DFT results

Calculations on HgAs2 in P-3m1, #164 with r²SCAN's bands fitted to HSE06's (with spin-orbit coupling) yield a band-gap energy of the bands employed, from HSE06 with spin-orbit coupling (SOC) of 0.90 eV.
Calculations on Zn2Cu2Ca3P4 in P-3m1, #164 (temperature: 300, bands: hse06, carriers: electrons, doping: 19) with r²SCAN's bands fitted to HSE06's (with spin-orbit coupling) yield a band-gap energy of the bands employed, from HSE06 with spin-orbit coupling (SOC) of 0.64 eV.